DFT results

Compound	System	Theory	Remark	Standard free energy change ΔG° at 25 °C [kJ/mol]
aqueous conversion of [CeF3(H2O)3] (distorted octahedral, doublet) to [CeF3(H2O)2] (trigonal bipyramidal, doublet)	balanced by liquid water	r2SCAN-D4/SMD//B3LYP-D4 with no outer waters	not checked against measurements; Ce's f orbital was held fixed, which can move it by several kJ/mol	-0.1
the aqueous conversion of [Ce(H2PO4)(H2O)7]²⁺ (square antiprismatic, doublet, ligand bound by 1 phosphoryl O, protonated at phosphoryl O ×2) to [Ce(H2PO4)(H2O)8]²⁺ (capped square antiprismatic, doublet, ligand bound by 1 phosphoryl O, protonated at phosphoryl O ×2)	balanced by liquid water; ligand, in any protonation state: phosphate	ωB97M-V/SMD//B3LYP-D4 with 12 explicit outer waters and a learned potential's vibrations	not checked against measurements; unsure by about 10 kJ/mol	21.0
the aqueous conversion of [MnCl2(H2O)4] (octahedral, sextet) to [MnCl2(H2O)3] (trigonal bipyramidal, sextet)	balanced by liquid water	ωB97M-V/SMD//B3LYP-D4 with no outer waters	not checked against measurements	1.2
aqueous conversion of [Hf(C6H6O7)(H2O)5]²⁺ (square antiprismatic, singlet, ligand bound by 1 alcohol OH and 2 carboxyl O, protonated at carboxyl O and coordinated alcohol O) to [Hf(C6H6O7)(H2O)5]²⁺ (square antiprismatic, singlet, ligand bound by 1 alcohol O and 2 carboxyl O, protonated at carboxyl O ×2)	ligand, in any protonation state: citrate	ωB97M-V/SMD//B3LYP-D4 with 12 explicit outer waters and a learned potential's vibrations	not checked against measurements; unsure by about 10 kJ/mol	13.0